At the r2SCAN+D3(BJ)+SOC level, Ti5CuSb3 [P63/mcm] shows an electronic DOS in a window of about ±0.4 eV centered on the Fermi energy of 0.675 states/eV per atom.
According to r2SCAN+rVV10+SOC, a neutral hydrogen interstitial defect in Ag1 Au6 Sr2 Zn1 [C2/m, monoclinic] (30-atom cell) has an electronic DOS in a window of about ±0.4 eV centered on the Fermi energy of 0.327 states/eV per atom.
According to PBEsol, Al5 Ca4 Ga1 Pt8 Si2 [C2, monoclinic] (close pair) has an electronic DOS in a window of about ±0.4 eV centered on the Fermi energy of 0.457 states/eV per atom and a defect–defect interaction energy (negative if attractive) of 0.003 eV.
At the r2SCAN+SOC level, a magnesium-on-copper substitution in Ca1 Cu2 O3 [Pmmn, orthorhombic] (1 in 16) shows an electronic DOS in a window of about ±0.4 eV centered on the Fermi energy of 0.288 states/eV per atom.